First-principles data

- AlBiNi₂Ti₂ in I4̄2d, No. 122: r2SCAN meta-GGA lowest zone-center optical phonon frequency (negative if imaginary) 88.67 cm-1